When a film, in (010) orientation, of ordered WGe0.5Si1.5 (~12 Å thick ({110} of the parent tetragonal lattice), outermost Ge replaced by Pd) is calculated with PBE, the avg. NN distance rNN is 2.567 Å, the height difference Δz between the highest and lowest atoms is 9.969 Å and the separation between a replacement atom and the closest atom in the rest of the thin film is 2.602 Å.

We ran PBE on a film, in (11-20) orientation, of As (around 10 angstroms thick, outermost arsenic swapped out for phosphorus) and found that its avg. NN distance rNN is 2.294 Å, its height difference Δz between the highest and lowest atoms is 7.027 Å and its separation between a replacement atom and the closest atom in the rest of the thin film is 2.447 Å.

We ran r2SCAN on a rock salt YbS(001) slab [No. 225] (8.5 Å thick) (remark: doubtful) and found that its avg. NN distance rNN is 2.742 Å and its minimum distance between any two atoms is 2.703 Å.

We ran PBEsol on a monoclinic W3VGe2Si6(100) slab [No. 12] (3.9 Å thick) and found that its avg. NN distance rNN is 2.468 Å, its slab thickness d between the centres of the outermost atoms is 2.888 Å and its minimum distance between any two atoms is 2.379 Å.

When a wurtzite LiCl(10-10) slab (3.4 Å thick) is calculated with PBE, the avg. NN distance rNN is 2.284 Å, the slab thickness d between the centres of the outermost atoms is 1.417 Å and the minimum distance between any two atoms is 2.284 Å.

We ran PBEsol on a B1 AlAs(001) slab (13.1 Å thick) and found that its avg. NN distance rNN is 2.582 Å, its slab thickness d between the centres of the outermost atoms is 10.76 Å and its minimum distance between any two atoms is 2.541 Å.

When a film, in (001) orientation, of HfSi2 (around 9 angstroms thick, outermost hafnium swapped out for titanium) is calculated with PBEsol, the avg. NN distance rNN is 2.494 Å, the height difference Δz between the highest and lowest atoms is 7.528 Å and the separation between a replacement atom and the closest atom in the rest of the thin film is 2.531 Å.

We ran PBE+D3(BJ) on a sheet of In2SeS [P-3m1] (3 layers) and found that its avg. NN distance rNN is 2.593 Å, its height difference Δz between the highest and lowest atoms is 21.72 Å and its average spacing between adjacent layers is 8.224 Å.

We ran PBE on a C54 TiSi2(001) slab (4.3 Å thick) and found that its avg. NN distance rNN is 2.483 Å, its slab thickness d between the centres of the outermost atoms is 2.228 Å and its minimum distance between any two atoms is 2.451 Å.

We ran r2SCAN on a tetragonal ScLaGe(100) slab [No. 139] (4.3 Å thick) and found that its avg. NN distance rNN is 2.837 Å, its slab thickness d between the centres of the outermost atoms is 2.952 Å and its minimum distance between any two atoms is 2.695 Å.

When a monoclinic ordered InP0.75As0.25(010) slab [No. 8] (4.2 Å thick) is calculated with r2SCAN, the avg. NN distance rNN is 2.499 Å, the slab thickness d between the centres of the outermost atoms is 2.905 Å and the minimum distance between any two atoms is 2.484 Å.

When a monoclinic Rh3LiNa2O6(010) slab [No. 12] (9.4 Å thick) is calculated with r2SCAN, the avg. NN distance rNN is 2.055 Å, the slab thickness d between the centres of the outermost atoms is 7.988 Å and the minimum distance between any two atoms is 1.958 Å.

We ran PBE on an orthorhombic BiNaS2(100) slab [No. 43] (8.1 Å thick) and found that its avg. NN distance rNN is 2.621 Å, its slab thickness d between the centres of the outermost atoms is 6.043 Å and its minimum distance between any two atoms is 2.554 Å.

When the (11-20) surface of HfTaN2 [P-6m2] (4.5 Å film) is calculated with LDA, the avg. NN distance rNN is 2.027 Å, the slab thickness d between the centres of the outermost atoms is 2.925 Å and the minimum distance between any two atoms is 1.969 Å.

When a free-standing 2D crystal of rhombohedral GeSb2STe3 [No. 160] (1-layer) is calculated with rev-vdW-DF2, the avg. NN distance rNN is 2.911 Å, the height difference Δz between the highest and lowest atoms is 10.69 Å and the lattice constant a is 4.151 Å.

We ran PBE+D3(BJ) on a free-standing 2D crystal of 1T-HfSe2 (number of layers: 2) and found that its avg. NN distance rNN is 2.669 Å, its height difference Δz between the highest and lowest atoms is 9.267 Å and its average spacing between adjacent layers is 6.101 Å.

We ran PBEsol on a tetragonal IrNiGe(001) slab [No. 129] (6.1 Å thick) and found that its avg. NN distance rNN is 2.535 Å, its slab thickness d between the centres of the outermost atoms is 3.733 Å and its minimum distance between any two atoms is 2.535 Å.

We ran r2SCAN on the (010) surface of NiZnS4 [P21/c] (5.7 Å film) and found that its avg. NN distance rNN is 2.173 Å, its slab thickness d between the centres of the outermost atoms is 4.194 Å and its minimum distance between any two atoms is 2.081 Å.

When an orthorhombic GaIn2P3(100) slab [No. 44] (6.0 Å thick) is calculated with LDA, the avg. NN distance rNN is 2.390 Å, the slab thickness d between the centres of the outermost atoms is 4.516 Å and the minimum distance between any two atoms is 2.296 Å.

When a (0001) film of AgMg3 (about 12 Å thick, with Cd for the outermost Ag) is calculated with PBEsol, the avg. NN distance rNN is 3.006 Å, the height difference Δz between the highest and lowest atoms is 10.06 Å and the separation between a replacement atom and the closest atom in the rest of the thin film is 3.058 Å.

We ran PBEsol on an orthorhombic BiSeCl(001) slab [No. 62] (11.2 Å thick) and found that its avg. NN distance rNN is 2.798 Å, its slab thickness d between the centres of the outermost atoms is 10.74 Å and its minimum distance between any two atoms is 2.687 Å.

When a monoclinic ordered Sn0.5Si0.5O2(010) slab [No. 7] (10.7 Å thick) is calculated with PBEsol, the avg. NN distance rNN is 1.686 Å, the slab thickness d between the centres of the outermost atoms is 9.313 Å and the minimum distance between any two atoms is 1.608 Å.

When a film, in (0001) orientation, of Si3N4 (around 7 angstroms thick, outermost nitrogen swapped out for arsenic) is calculated with PBEsol, the avg. NN distance rNN is 1.791 Å, the height difference Δz between the highest and lowest atoms is 8.252 Å and the separation between a replacement atom and the closest atom in the rest of the thin film is 2.824 Å.

When a trigonal BiLaS3(11-20) slab [No. 156] (4.6 Å thick) is calculated with PBE, the avg. NN distance rNN is 2.686 Å, the slab thickness d between the centres of the outermost atoms is 3.168 Å and the minimum distance between any two atoms is 2.591 Å.